[DFT (r2SCAN)] LiBaCuTe2 (space group Fddd), (103) surface: γ_surf = 0.28 J/m2
[DFT (r2SCAN)] TaNi13Pd2Al4 (space group P4/mmm): shear modulus = 98 GPa, Young's modulus of elasticity = 254 GPa